Calculated properties

Calculations on gaseous Ru(MeCp)(dmpd) (name: (2,4-dimethylpentadienyl)(methylcyclopentadienyl)ruthenium) with G0W0@ωB97X-D3(BJ)//ωB97X-D3(BJ) (remark: not checked against measurements) yield a binding energy of occupied level 7 (counted from the highest, with levels of like energy grouped) of 9.8 eV, a binding energy of occupied level 8 (counted from the highest, with levels of like energy grouped) of 10.9 eV, a binding energy of occupied level 9 (counted from the highest, with levels of like energy grouped) of 11.9 eV, a binding energy of occupied level 10 (counted from the highest, with levels of like energy grouped) of 12.5 eV, a binding energy of occupied level 11 (counted from the highest, with levels of like energy grouped) of 12.7 eV and a binding energy of occupied level 12 (counted from the highest, with levels of like energy grouped) of 12.7 eV.

Calculations on gaseous Te2 (name: ditellurium) with G0W0@ωB97X-D3(BJ)//ωB97X-D3(BJ) (remark: not checked against measurements) yield a binding energy of occupied level 7 (counted from the highest, with levels of like energy grouped) of 17.7 eV, a binding energy of occupied level 8 (counted from the highest, with levels of like energy grouped) of 20.3 eV and a binding energy of occupied level 9 (counted from the highest, with levels of like energy grouped) of 21.1 eV.